DFT results

At the r²SCAN+rVV10 level, the reaction Mg-O + HF → Mg-F + H-O of one molecule with one Mg-O bond in amorphous MgSiO3 network (at one 2.35 Å bond picked as typical, with the attacked Mg bonded to 6 O, and the leaving O to 1 Si and 3 Mg at angles of 79°, 113° and 126° to the bond, before the molecule comes) (remark: a learned potential made the glass) shows a Bader charge on Mg at the site of attack of 1.70 e and a partial charge (Bader) on the leaving O of -1.65 e.